Calculations on the complex formed by Zn on the Ni site and the Ni vacancy (ZnNi–VNi) in MnP-type nickel monosilicide (in the lowest form on its migration path) with DFT-r2SCAN (remark: a rival form or path lies close; not checked against measurements) yield a relaxation volume of 0.8 Å³.
Calculations on Sb on the Co site (SbCo) in B20 cobalt monosilicide with DFT-r2SCAN (remark: not checked against measurements) yield a relaxation volume of 16.2 Å³, a slope of the formation energy with tensile biaxial strain in the (001) plane of -308 meV/% and a slope of the formation energy with tensile strain under uniaxial stress along [100] of -111 meV/%.
Calculations on a Mn interstitial (Mn_{i}) in diamond cubic elemental silicon (space group No. 227) (in the lowest form on its migration path) with DFT-r2SCAN (remark: this method missed its lab check) yield a relaxation volume (charge +1, Fermi level at the valence band top) of 5.7 Å³ and a relaxation volume (charge +1, Fermi level at the conduction band bottom) of 2.8 Å³.
Calculations on interstitial Cr in β-Si3N4 (space group P63/m) (in the lowest form on its migration path) with DFT-r2SCAN (remark: not checked against measurements) yield a relaxation volume (charge +2, Fermi level at the valence band top) of 2.5 Å³ and a relaxation volume (charge +2, Fermi level at the conduction band bottom) of 7.1 Å³.
With RPBE, we obtain for a single vacancy (VCo) in fcc cobalt metal (remark: this method missed its lab check) a relaxation volume of -3.4 Å³, a slope of the formation energy with tensile biaxial strain in the (111) plane of 58 meV/% and a slope of the formation energy with tensile strain under uniaxial stress along [100] of 11 meV/%.
With DFT-HSE06, we obtain for the complex formed by C on the N site and Ge on the Al site (CN–GeAl) in wurtzite aluminium nitride (in its lowest form at each charge) (remark: not checked against measurements) a relaxation volume (charge 0) of 4.1 Å³, a slope of the formation energy with tensile biaxial strain in the (001) plane (charge 0) of -69 meV/%, a slope of the formation energy with tensile strain under uniaxial stress along [100] (charge 0, minimum over orientations) of -25 meV/% and a slope of the formation energy with tensile strain under uniaxial stress along [100] (charge 0, maximum over orientations) of -23 meV/%.
With DFT-HSE06, we obtain for C on O's site next to a vacancy of O in HfO2 (space group Pca21) (in its lowest form at each charge) (remark: not checked against measurements) a relaxation volume (charge 0) of 4.3 Å³, a slope of the formation energy with tensile biaxial strain in the (001) plane (charge 0) of -2 meV/% and a slope of the formation energy with tensile strain under uniaxial stress along [100] (charge 0) of 85 meV/%.
Calculations on Zn on Ir's site next to a vacancy of Ir in fcc Ir (space group Fm-3m) (in the lowest form on its migration path) with DFT-PBEsol (remark: this method missed its lab check) yield a relaxation volume of -5.4 Å³.
Calculations on Mn on the Ti site (MnTi) in C54 titanium disilicide (space group No. 70) with DFT-PBEsol (remark: not checked against measurements) yield a relaxation volume of -8.4 Å³, a local moment on the solute of 0.0 μB, a change in the total moment from the defect of 0.0 μB, a slope of the formation energy with tensile biaxial strain in the (001) plane of 134 meV/% and a slope of the formation energy with tensile strain under uniaxial stress along [100] of 62 meV/%.
With DFT-r2SCAN, we obtain for the complex formed by a substitutional O impurity and interstitial C (O_{C}–C_{i}) in diamond (carbon) (in its lowest form at each charge) a relaxation volume (charge 0) of 10.0 Å³, a slope of the formation energy with tensile biaxial strain in the (001) plane (charge 0, minimum over orientations) of -504 meV/%, a slope of the formation energy with tensile biaxial strain in the (001) plane (charge 0, maximum over orientations) of -502 meV/%, a slope of the formation energy with tensile strain under uniaxial stress along [110] (charge 0, minimum over orientations) of -453 meV/% and a slope of the formation energy with tensile strain under uniaxial stress along [110] (charge 0, maximum over orientations) of -44 meV/%.
Calculations on a Na interstitial (Na_{i}) in rutile tin(IV) oxide (space group No. 136) (in the lowest form on its migration path) with DFT-HSE06 (remark: not checked against measurements) yield a relaxation volume (charge +1, Fermi level at the valence band top) of 8.4 Å³ and a relaxation volume (charge +1, Fermi level at the conduction band bottom) of 17.2 Å³.
With DFT-r2SCAN, we obtain for the complex formed by Li on the Ga site and a H interstitial (Li_{Ga}–H_{i}) in beta-gallium sesquioxide (space group No. 12) (in its lowest form at each charge) (remark: not checked against measurements) a relaxation volume (charge 0) of 2.5 Å³.
Calculations on a substitutional Cu impurity (CuMo) in bcc molybdenum with RPBE (remark: the same calculation in PBEsol missed its lab check) yield a relaxation volume of -2.7 Å³, a slope of the formation energy with tensile biaxial strain in the (110) plane of 46 meV/% and a slope of the formation energy with tensile strain under uniaxial stress along [100] of 21 meV/%.
Calculations on a substitutional Ag impurity (AgRh) in cubic elemental rhodium (space group No. 225) with RPBE (remark: the same calculation in PBEsol missed its lab check) yield a relaxation volume of 3.6 Å³, a slope of the formation energy with tensile biaxial strain in the (111) plane of -79 meV/% and a slope of the formation energy with tensile strain under uniaxial stress along [100] of -21 meV/%.
Calculations on the complex formed by B on the Si site and a F interstitial (B_{Si}–F_{i}) in quartz (silicon(IV) oxide) (space group No. 154) (in its lowest form at each charge) with DFT-HSE06 (remark: not checked against measurements) yield a relaxation volume (charge -1, Fermi level at the valence band top) of 5.6 Å³ and a relaxation volume (charge -1, Fermi level at the conduction band bottom) of -11.2 Å³.
With HSEsol, we obtain for Zn on the Cu site (ZnCu) in cuprite (red copper oxide) (in its lowest form at each charge) (remark: not checked against measurements) a relaxation volume (charge 0) of 2.8 Å³.